First-principles data

Q: What does r²SCAN give for Ca3Ag2Au2 (Cmmm, No. 65)?
A: The stiffness matrix element C11 is 69.3 GPa, the stiffness matrix element C12 is 41.2 GPa, the stiffness matrix element C13 is 40.3 GPa, the stiffness matrix element C22 is 84.2 GPa, the stiffness matrix element C23 is 28.8 GPa and the stiffness matrix element C33 is 58.4 GPa.